Computed values

Ba2VS4 (I4/mmm), In substituting for vanadium (In_V), 1 in 5; HSE06; DOS within ~0.4 eV of EF 0.284 states/eV per atom; degree of spin polarisation around EF 36.23 %; net spin magnetisation per cell 3.018 μ_B; largest atomic spin magnetic moment 1.061 μ_B